Simulation summary

1. tetragonal BaPbTi2O6 (space group P4/mmm): DFT (PBEsol) theoretical band gap 1.9 eV
2. hexagonal Sr2Hg2CTe (space group P-6), at 0.5 GPa: PBE+D4 density of states within about 0.4 eV of the Fermi level 0.290 states/eV per atom
3. rhombohedral ordered Sn0.5Ge0.5Se (space group R-3m): DFT (PBE) formation energy -0.3 eV per atom
4. orthorhombic ordered Ta1.5Nb0.5O5 (space group Amm2), +1% uniaxial strain along [100]: DFT (PBEsol) electron effective mass 0.83 electron masses
5. TaBiI (space group P3m1): DFT (LDA) volume 26 Å³ per atom
6. trigonal TaSn3S7Se (space group P3m1): r2SCAN+rVV10 density of states within about 0.4 eV of the Fermi level 0.184 states/eV per atom
7. orthorhombic ordered W0.5Mo0.5 (space group Cmme), +1.6% biaxial strain in the (001) plane: DFT (LDA) volume 16 Å³ per atom
8. orthorhombic YLiTi2O6 (space group Pmn21): SevenNet-0 (machine-learned potential) shear modulus (Hill average) 57.07 GPa, Young's modulus (Hill average) 148.9 GPa, Poisson's ratio (Hill average) 0.304, longitudinal speed of sound in a polycrystal 6.876 km/s, transverse speed of sound in a polycrystal 3.647 km/s, elastic Debye temperature 543.5 K